crystal; system; measured; functional; remark; result
β-Zr2N2S(0001) contacted by β-Ta2N(0001); -; -; r²SCAN+rVV10 with HSE06 band edges; this method failed a lab check: a barrier's change between two metals on one substrate; "n-type Schottky barrier height -0.19 eV; p-type Schottky barrier height 1.62 eV"
CoSi2(111)/1L WSe2 contact; -; -; r²SCAN+rVV10 with HSE06 band edges; this method failed a lab check: a barrier's change between two contacts, against spectra; "n-type Schottky barrier height 1.465 eV; p-type Schottky barrier height 0.285 eV"
monolayer PdSe2 on ZrSiSe; -; -; r²SCAN+rVV10 with HSE06 band edges; this method failed a lab check: a barrier's change between two contacts, against spectra; "n-type Schottky barrier height 1.221 eV; p-type Schottky barrier height 1.024 eV"
Cd(0001) coating on YAlO3(100) (orthorhombic perovskite structure); -; -; r²SCAN+rVV10 with HSE06 band edges; -; n-type Schottky barrier height 3.08 eV
GaAs(110) with a Ca overlayer; -; Ca on GaAs: Schottky barrier for electrons 0.56 eV (300 K, n-type, highest reported value); r²SCAN with HSE06 band edges; "this method failed a lab check: a barrier's change between two contacts on one III–V crystal; this method failed a lab check: a barrier's change between two nitrides or other such compounds on Si or Ge"; "n-type Schottky barrier height 0.55 eV; p-type Schottky barrier height 0.68 eV"
Fm-3m Co(100) on P42/nmc ZrO2(001); -; -; r²SCAN+rVV10 with HSE06 band edges; this method failed a lab check: a barrier's change between two metals on one substrate; "n-type Schottky barrier height 1.33 eV; p-type Schottky barrier height 4.36 eV"
β-Ga2O3(100) with a TaPd3 overlayer; -; -; r²SCAN with HSE06 band edges; this method failed its lab check; "n-type Schottky barrier height 0.62 eV; p-type Schottky barrier height 3.56 eV"
InGaP2(110) with a ScNi2Ga overlayer; -; -; r²SCAN with HSE06 band edges; this method failed its lab check; "n-type Schottky barrier height 0.88 eV; p-type Schottky barrier height 0.86 eV"
AlGaN2(10-10) with an YGa6 overlayer; -; -; r²SCAN with HSE06 band edges; this method failed its lab check; "n-type Schottky barrier height 1.63 eV; p-type Schottky barrier height 2.56 eV"
Cu(111) on KMgF3(110) (cubic perovskite structure); -; -; r²SCAN+rVV10 with HSE06 band edges; -; n-type Schottky barrier height 3.50 eV
amorphous Hf0.6La0.4O1.1N0.47 on GaN; -; -; r²SCAN with hybrid band edges; "a learned potential made the glass; this method failed a lab check: barrier for electrons"; conduction band discontinuity (Hf0.6La0.4O1.1N0.47 relative to GaN) 1.301 eV
β-Ga2O3(001) with a Ca2In overlayer; -; -; r²SCAN with HSE06 band edges; this method failed its lab check; "n-type Schottky barrier height -0.31 eV; p-type Schottky barrier height 4.49 eV"
Ta5As4 on c-BN(001); -; -; r²SCAN with HSE06 band edges; this method failed its lab check; "n-type Schottky barrier height 3.22 eV; p-type Schottky barrier height 2.56 eV"
fluorite-type RaF2(111) contacted by D03 LaMg3(111); -; -; r²SCAN+rVV10 with HSE06 band edges; this method failed a lab check: a barrier's change between two metals on one substrate; "n-type Schottky barrier height 1.48 eV; p-type Schottky barrier height 6.32 eV"
amorphous Nb0.8Ge0.2O2.4 on a 4H-SiC substrate; -; -; r²SCAN with hybrid band edges; "a learned potential made the glass; this method failed a lab check: barrier for electrons"; conduction band discontinuity (Nb0.8Ge0.2O2.4 relative to 4H-SiC) -0.08 eV
C2/m Ni3Sn4(100) on I4/mmm CaO2(001); -; -; r²SCAN+rVV10 with HSE06 band edges; this method failed a lab check: a barrier's change between two metals on one substrate; "n-type Schottky barrier height 3.29 eV; p-type Schottky barrier height 1.82 eV"
amorphous Al0.8Zn0.2O1.4 on a 4H-SiC substrate; -; -; r²SCAN with hybrid band edges; "a learned potential made the glass; this method failed a lab check: barrier for electrons"; conduction band discontinuity (Al0.8Zn0.2O1.4 relative to 4H-SiC) 0.254 eV
diamond(001) with a Sc3CoC4 overlayer; -; -; r²SCAN with HSE06 band edges; this method failed its lab check; "n-type Schottky barrier height 3.90 eV; p-type Schottky barrier height 1.39 eV"
CuGa2 on 6H-SiC(000-1); -; -; r²SCAN with HSE06 band edges; this method failed its lab check; "n-type Schottky barrier height 1.78 eV; p-type Schottky barrier height 1.13 eV"
AlGaAs2(001) with a CoAl overlayer; -; -; r²SCAN with HSE06 band edges; "this method failed a lab check: a barrier's change between two contacts on one III–V crystal; this method failed a lab check: a barrier's change between two nitrides or other such compounds on Si or Ge"; "n-type Schottky barrier height 1.01 eV; p-type Schottky barrier height 0.73 eV"
cubic FeS2(100) contacted by tetragonal NbP(001); -; -; r²SCAN+rVV10 with HSE06 band edges; this method failed a lab check: a barrier's change between two metals on one substrate; "n-type Schottky barrier height 0.41 eV; p-type Schottky barrier height 1.83 eV"
rhombohedral GeTe(11-20) contacted by cubic Fe(110); -; -; r²SCAN+rVV10 with HSE06 band edges; this method failed a lab check: a barrier's change between two metals on one substrate; n-type Schottky barrier height 0.75 eV
In(101) coating on CaZrO3(001) (orthorhombic perovskite structure); -; -; r²SCAN+rVV10 with HSE06 band edges; -; n-type Schottky barrier height 1.61 eV
Ni5Ga3 on ZnTe(001); -; -; r²SCAN with HSE06 band edges; this method failed its lab check; "n-type Schottky barrier height 1.20 eV; p-type Schottky barrier height 0.76 eV"
Ge in place of Ga at the interface of Pt(001) on GaAs(001); 1.56×10¹⁴ per cm²; -; HSE06 hybrid DFT; "an idealized interface; the same calculation in r2SCAN failed its lab check on Si and Ge"; "electron Schottky barrier height 0.86 eV; SBH for holes 0.49 eV"
AlGaN2(000-1) with a W overlayer; -; -; r²SCAN with HSE06 band edges; this method failed its lab check; "n-type Schottky barrier height 2.07 eV; p-type Schottky barrier height 2.12 eV"
amorphous Ca0.7Si0.3O1.3 on an InP substrate; -; -; r²SCAN with hybrid band edges; "a learned potential made the glass; this method failed its lab check"; "conduction band discontinuity (Ca0.7Si0.3O1.3 relative to InP) 2.895 eV; valence band discontinuity (hole barrier) 2.113 eV"
TiSi on β-Ga2O3(001); -; -; r²SCAN with HSE06 band edges; this method failed its lab check; "n-type Schottky barrier height 0.01 eV; p-type Schottky barrier height 4.17 eV"
Si(001) with a BaSi6 overlayer, with segregated Sb; -; -; r²SCAN with HSE06 band edges; this method failed its lab check; "n-type Schottky barrier height 0.34 eV; p-type Schottky barrier height 0.78 eV"
rhombohedral AlF3(10-14) contacted by rhombohedral Ni3Se2(01-12); -; -; r²SCAN+rVV10 with HSE06 band edges; this method failed a lab check: a barrier's change between two metals on one substrate; "n-type Schottky barrier height 3.50 eV; p-type Schottky barrier height 7.25 eV"
rock-salt LiF(100) contacted by hexagonal Hf2S(0001); -; -; r²SCAN+rVV10 with HSE06 band edges; this method failed a lab check: a barrier's change between two metals on one substrate; "n-type Schottky barrier height 4.89 eV; p-type Schottky barrier height 6.96 eV"
NiAl(110) on YF3(111) (β-YF3 structure); -; -; r²SCAN+rVV10 with HSE06 band edges; -; n-type Schottky barrier height 3.53 eV